Computed values

r2SCAN meta-GGA predicts that Li2InGaSe2Te2 (space group P1) (remark: doubtful) has a m_h* (harmonic average over directions) of 0.752 m₀.

r²SCAN+rVV10 predicts that hexagonal SrNiO3 (space group P63/mmc) (+3% uniaxial strain along [1-100]) (remark: doubtful) has a m_h* (harmonic average over directions) of 3.867 m₀.

SCAN+rVV10 predicts that B1 AlN ([110] axis strained uniaxially by -2%) has a m_h* (harmonic average over directions) of 0.575 m₀, a strain energy of 6.644 meV/atom and a uniaxial stress (tension positive) of -12.93 GPa.

DFT (PBEsol) gives B₂CdO₄ (space group I4/m) (ε = -3.6% along [001], all other strain components zero) a m_h* (harmonic average over directions) of 1.432 m₀, a strain energy of 16.91 meV/atom and a uniaxial stress (tension positive) of -14.24 GPa.

r2SCAN meta-GGA gives ClCsF₆ (space group R3̄) (remark: doubtful) a m_h* (harmonic average over directions) of 4.207 m₀.

WC predicts that Cd₂Mg₃O₈Zn₃ (space group Cm) has a m_h* (harmonic average over directions) of 0.796 m₀.

As measured, unstrained Si (Fd-3m) has a hole mass of 0.49 m_e (300 K). GLLB-SC predicts that open-framework Si (Si24) ([001] axis strained uniaxially by -0.8%) has a m_h* (harmonic average over directions) of 0.318 m₀.

r²SCAN+rVV10 predicts that CO2-III (space group Cmce) (at 2 GPa) has a m_h* (harmonic average over directions) of 2.224 m₀.

rVV10 predicts that C₄H₉NO₄Te (space group Pc) has a m_h* (harmonic average over directions) of 3.948 m₀.

DFT (PBEsol) predicts that O₆ScTaZr (space group P4₂nm) (sheared by +0.75% between the [001] and [110] axes) has a m_h* (harmonic average over directions) of 2.034 m₀, a strain energy of 0.072 meV/atom and a τ of 0.703 GPa.

TASK gives PtS₆SnTi (space group R3) (biaxial ε_∥ = -1%, (0001) plane) (remark: doubtful) a m_h* (harmonic average over directions) of 1.296 m₀.

r²SCAN+D3(BJ) gives Mo₃S₃Se₂Te (space group Cm) a m_h* (harmonic average over directions) of 0.915 m₀.

DFT-LDA gives Cl (space group I4̄3m) a m_h* (harmonic average over directions) of 1.305 m₀.

r2SCAN meta-GGA predicts that wolframite-type InNbO₄ ([100] axis strained uniaxially by +0.8%) has a m_h* (harmonic average over directions) of 1.954 m₀, a strain energy of 0.316 meV/atom and a uniaxial stress (tension positive) of 1.187 GPa.

DFT (PBEsol) gives BaCaHf₂O₁₂Sr₂Ti₂ (space group R3m) a m_h* (harmonic average over directions) of 1.317 m₀.

vdW-DF-cx predicts that CdHgSi₂Te₈Tl₄ (space group P4̄2m) has a m_h* (harmonic average over directions) of 0.615 m₀.

r2SCAN meta-GGA gives Cl₈Hg₂K₂Pd (space group C2/m) (biaxial ε_∥ = +3%, (100) plane) (remark: doubtful) a m_h* (harmonic average over directions) of 4.739 m₀.

rVV10 gives C3I3N3 (space group R-3c) (at 1.5 GPa) (remark: doubtful) a m_h* (harmonic average over directions) of 1.248 m₀.

r2SCAN meta-GGA gives layered perovskite Nb₂O₇Sr₂ (space group Cmc2₁) (biaxial ε_∥ = -1.5%, (001) plane) (remark: doubtful) a m_h* (harmonic average over directions) of 2.271 m₀.

PBEsol+D3(BJ) gives BaHTeI (space group P63mc) a m_h* (harmonic average over directions) of 1.137 m₀.

vdW-DF2 gives ScBiS3 (space group R3c) (+2% biaxial strain in the (0001) plane) a m_h* (harmonic average over directions) of 1.061 m₀.

GLLB-SC predicts that In₂S₃ (space group R3̄c) has a m_h* (harmonic average over directions) of 0.767 m₀.

r2SCAN meta-GGA predicts that AsGaS₄ (space group I4̄) (remark: doubtful) has a m_h* (harmonic average over directions) of 0.995 m₀.

DFT (PBEsol) gives LiRbTe₂Zn (space group I4̄m2) (remark: doubtful) a m_h* (harmonic average over directions) of 0.447 m₀.

r2SCAN meta-GGA gives Ba₂O₈SrTa₂ (space group R3̄m) (remark: doubtful) a m_h* (harmonic average over directions) of 2.797 m₀.

PBEsol+D3(BJ) gives CaH₆LuNa (space group P6̄) ((112̄0) in-plane biaxial strain of +1.6%, no out-of-plane cell relaxation) (remark: doubtful) a m_h* (harmonic average over directions) of 1.245 m₀.

DFT-LDA predicts that Cd₃MgS₆Zn₂ (space group P3m1) ((112̄0) in-plane biaxial strain of -3%, no out-of-plane cell relaxation) has a m_h* (harmonic average over directions) of 0.510 m₀.

DFT (PBEsol) predicts that GaHg₂RbTe₄ (space group I222) has a m_h* (harmonic average over directions) of 0.801 m₀, a Hill-averaged shear modulus G_H of 8.15 GPa, a VRH-averaged elastic modulus E of 20.98 GPa, a Hill-averaged Poisson ratio of 0.287 and a polycrystalline P-wave velocity of 2.093 km s⁻¹.

SCAN+rVV10 gives GeO₈SiTi₂ (space group I4̄m2) a m_h* (harmonic average over directions) of 1.930 m₀ and a median photon energy of the optical transitions of 6.325 eV.

r2SCAN meta-GGA gives BiCs₂I₆In (space group R3) (sheared by +2.25% between the [11̄00] and [0001] axes) (remark: doubtful: the cells may differ in a second way, such as a distortion that only some of them made, so their differences needn't come from the stated change) a m_h* (harmonic average over directions) of 0.069 m₀.

AK13 predicts that Al₃As₆Ga₂In (space group P3m1) ([112̄0] axis strained uniaxially by +0.8%) has a m_h* (harmonic average over directions) of 0.377 m₀.

r2SCAN meta-GGA gives delafossite CuO₂Y (space group R3̄m) (biaxial ε_∥ = +1%, (0001) plane) (remark: doubtful) a m_h* (harmonic average over directions) of 2.890 m₀.